DFT results

compound; symmetry; method; shear modulus [GPa]; Young's modulus [GPa]; Poisson ratio; density [g/cm³]; hydrostatic bulk modulus [GPa]; universal anisotropy index
BaCa2MoO6; R-3; r2SCAN meta-GGA; 42.4; 109; 0.28; 4.10; 79.6; 0.96
La2Fe2Ge2N; C2/m, monoclinic; r2SCAN meta-GGA; 44.2; 113; 0.28; 6.86; 81.0; 2.0
Y2Ru; I4/mmm, tetragonal; r2SCAN+rVV10; 31.2; 80.6; 0.29; 6.19; 61.9; 1.7
ScCoGa4; Cmcm, orthorhombic; r2SCAN meta-GGA; 47.3; 124; 0.31; 6.76; 106; 0.55
Nb2PtSe6; C2/m, monoclinic; r2SCAN+rVV10; 22.4; 57.1; 0.27; 7.11; 33.8; 3.3
GdAuIn; P-62m, hexagonal; r2SCAN meta-GGA; 35.1; 93.3; 0.33; 11.2; 90.6; 3.2
SrMnRuGe2; I-4m2; r2SCAN meta-GGA; 50.8; 125; 0.23; 6.70; 74.5; 0.56
C12H12CdN4O5S; P-1, triclinic; r2SCAN+rVV10; 4.8; 13.0; 0.36; 1.94; 14.0; 7.8
Ta4NiP; P4/mcc, tetragonal; r2SCAN meta-GGA; 124; 316; 0.28; 14.6; 235; 0.02
Sc4CoCu2Al; R-3m, rhombohedral; r2SCAN meta-GGA; 45.8; 117; 0.28; 4.73; 88.6; 0.57
LaNiCu2; P-1; r2SCAN meta-GGA; 27.4; 74.8; 0.36; 7.91; 90.8; 0.91
CaZrAs2; R-3m; r2SCAN meta-GGA; 51.7; 127; 0.23; 5.05; 76.9; 0.61
InTa2S4; Imm2; r2SCAN meta-GGA; 29.8; 75.6; 0.27; 6.48; 48.5; 4.5
YAu6Si2; P4/mmm; r2SCAN meta-GGA; 24.5; 69.1; 0.41; 13.6; 128; 1.7
BaNi2Zn3; Cmcm, orthorhombic; r2SCAN meta-GGA; 25.4; 68.7; 0.35; 7.06; 76.7; 2.2
ScZr5N4; C2/m, monoclinic; r2SCAN meta-GGA; 103; 259; 0.26; 6.38; 178; 0.31